r2SCAN+U predicts that NiCr$_2$O$_7$ (P2$_1$) (temperature: 300) has a share of the heat-carrying phonons' scattering that is by four-phonon collisions at 300 K by the Boltzmann equation in r2SCAN+U of 31.6 % and a free path beyond which half of the heat is carried at 300 K by the Boltzmann equation in r2SCAN+U of 18.3 nm.
HSE06 hybrid DFT gives TlBaPbBiAsF5 (R3m) a theoretical least direct gap of 0.97 eV.
r2SCAN meta-GGA predicts that LiTi$_3$N$_4$ (Pm$\bar{3}$m) has a bulk modulus of 272 GPa.
r2SCAN meta-GGA predicts that spinel MgRh$_2$O$_4$ has a mean linear thermal expansion at 300 K in the full quasi-harmonic approximation by r2SCAN of 4.6 10⁻⁶/K, a share of the positive part of the expansion at 300 K that modes with a negative Grüneisen parameter cancel, by r2SCAN of 7 % and a ratio of the lattice thermal conductivity to the linear expansion at 300 K in r2SCAN of 12.31 MW/m.
r2SCAN meta-GGA predicts that RhIr$_4$ (Immm) has a net moment of 0.00 μB/atom.
r2SCAN meta-GGA predicts that IrAgPb$_2$ (Fm$\bar{3}$m) has a density of 14.13 g/cm³, an energy above competing phases of 381 meV/atom, a cohesive energy of 3.53 eV/atom and a states at Fermi level of 0.60 per eV per atom.
r2SCAN+rVV10 gives Sb2TeS2 (Pm) an energy of formation of -0.22 eV/atom.
r2SCAN meta-GGA gives WRuSi (Pnma) a density of 12.49 g/cm³, an energy above competing phases of 139 meV/atom, a cohesive energy of 6.61 eV/atom and a states at Fermi level of 0.31 per eV per atom.
r2SCAN meta-GGA predicts that CoCu$_3$Al$_6$ (P$\bar{3}$m1) has an energy of formation of -0.31 eV/atom.
r2SCAN meta-GGA gives BaSiO3 (R-3m) a density of 5.98 g/cm³, an energy above competing phases of 256 meV/atom and a cohesive energy of 6.03 eV/atom. When BaSiO3 (P212121) is measured, the density is 4.4 g/cm³ (given as specific gravity).
r2SCAN meta-GGA predicts that Al$_6$WO$_{12}$ (P1) has a lattice thermal conductivity along a at 300 K by the Boltzmann equation in r2SCAN of 9.83 W/(m K), a lattice thermal conductivity along b at 300 K by the Boltzmann equation in r2SCAN of 9.54 W/(m K), a lattice thermal conductivity along c at 300 K by the Boltzmann equation in r2SCAN of 8.44 W/(m K), a free path beyond which half of the heat is carried at 300 K by the Boltzmann equation in r2SCAN of 87.1 nm, a mean lattice thermal conductivity with one isotope of each element at 300 K by the Boltzmann equation in r2SCAN of 8.99 W/(m K) and a share of the heat-carrying phonons' scattering that is by four-phonon collisions at 300 K by the Boltzmann equation in r2SCAN of 2.9 %.
r2SCAN meta-GGA predicts that Zr$_2$CN (P6$_3$/mmc) has a shear modulus of 126 GPa and a Young's modulus of 320 GPa.